According to HSE06 trap levels in multiphonon rate equations with Poisson's equation, threefold-coordinated F in 4 nm HfO2 on 1.205 nm SiO2 with a +0.4 V dipole has a log10 of the gate threshold voltage drift in mV of -0.242.